Simulation summary

hybrid DFT (HSE06) gives Mg substituting for Al (site 2 of 2) in SrAl2Te4 (P4/nbm) (1 in 8) (remark: doubtful: it includes the strain energy of another functional's geometry) a substitution energy of 0.65 eV. PET-OMat-S (machine-learned potential) predicts that Ti replacing Sc (Ti$_{\mathrm{Sc}}$) in cubic Cu$_5$Sc (F$\bar{4}$3m) (substituted fraction x = 1/4) has a substitution energy of 0.81 eV.